DFT results

dissociation of adsorbed Si₂Cl₆ into 2 adsorbed SiCl₃ on Si-terminated IrSi(011) (lattice parameters b < a < c) by harmonic transition-state theory on RPBE//rev-vdW-DF2 (remark: only an estimate, as no saddle converged; the reactant is unbound in this method, so this means little) => decadic logarithm of the forward rate coefficient in s⁻¹ at 200 °C 0.4, decadic logarithm of the forward rate coefficient in s⁻¹ at 300 °C 2.5, decadic logarithm of the forward rate coefficient in s⁻¹ at 400 °C 4.0